We ran rev-vdW-DF2 on SiCl3 on the Si-terminated IrSi(011) surface (axes b < a < c) with a precoverage of 10.2 P per nm² (1.57 nm² surface supercell) (remark: the surface itself rearranges; an adsorbed state may be short-lived) and found that its shortest Si–P bond length between adsorbate and surface is 2.27 angstrom and its d_max(Cl-Si) within the adsorbate is 2.07 angstrom.